Crystal & Space group & Method & Result \\
\hline
BiSe$_2$ & C2/m, monoclinic & r2SCAN+rVV10 shifted to the HSE06 gap & principal refractive index at 589 nm (46° from a) 3.71; refractive index along the b axis at 589 nm 4.19; n at 589 nm along the indicatrix axis 28° from the crystallographic c axis 4.56 \\
CuHfPd$_2$ & P4/mmm, tetragonal & r2SCAN & V$_{zz}$(Hf) 11.8 ×10²¹ V/m²; asymmetry parameter η of the Hf EFG tensor 0.00; modulus of the hafnium nuclear quadrupole coupling e²Qq/h 959 MHz; highest ν$_{NQR}$(Hf) 206 MHz; V$_{zz}$(Pd) -5.66 ×10²¹ V/m²; asymmetry parameter η of the Pd EFG tensor 0.00 \\
AsPdSb & P2$_1$3, cubic & r2SCAN & Fermi-level DOS projected onto Pd 4d orbitals (per eV per Pd atom) 0.10; Fermi-level DOS projected onto Sb 5s orbitals (per eV per Sb atom) 0.030; Fermi-level DOS projected onto Sb 5p orbitals (per eV per Sb atom) 0.25; Fermi-level DOS projected onto As 4s orbitals (per eV per As atom) 0.026; Fermi-level DOS projected onto As 4p orbitals (per eV per As atom) 0.30 \\
FePt$_2$ & Immm, orthorhombic & r2SCAN & unscreened Drude plasma energy 6.10 eV; minimum Drude plasma frequency over polarization directions 5.26 eV; plasmonic quality factor −ε$_1$/ε$_2$ at 633 nm 0.18; solar absorptance at zero transmittance 34 %; light transmittance τ$_v$ of a 10 nm layer 14 %; spectral width of the indefinite-permittivity range 0.00 eV \\